Simulation summary

| formula | space group | case | theory | result |
|---|---|---|---|---|
| In2Ga4S9 | P-4n2 | (110) surface | r²SCAN+rVV10 | surface energy γ 0.31 J m⁻² |
| Ta(SeO3)F3 | #143 | - | r²SCAN+rVV10 | magnetic moment per atom 0.00 μB per atom |
| TiSb2(001) slab | #12 | - | r²SCAN+rVV10 | work function Φ 5.01 eV |
| Sc2AlN3 | #12 | - | r2SCAN meta-GGA | atomic volume 11.3 A^3/atom |
| Ta9Au2 | I4/mmm | - | r2SCAN meta-GGA | mass density 17.13 g/cm3; decomposition energy ΔE_d (compound minus competing phases) 66 meV per atom; cohesive energy per atom 7.10 eV/atom; total density of states (TDOS) at E_F 0.93 per eV per atom |
| K2ZnSnO4 | #82 | - | HSE06 hybrid DFT | theoretical minimum direct band gap 3.55 eV; mass density 4.00 g/cm3; decomposition energy ΔE_d (compound minus competing phases) 17 meV per atom |
| Nb3AsS3 | #176 | - | r2SCAN meta-GGA | G-modulus 56 GPa; E 139 GPa |
| In3AsTe3(20-1) slab | #8 | - | r²SCAN+rVV10 | surface energy γ 0.49 J m⁻² |
| AgCd2GaTe4 | #121 | - | HSE06 hybrid DFT | theoretical minimum direct band gap 1.41 eV |
| Ra4Nb6O13 | I4/mmm | - | r2SCAN meta-GGA | enthalpy of formation -2.81 eV/atom |
| GdMo5O8 | P21/c | - | r²SCAN+U | G-modulus 57 GPa; E 146 GPa |
| Mo5Pd3 | C2/m | no spin | r2SCAN meta-GGA | enthalpy of formation -0.01 eV/atom |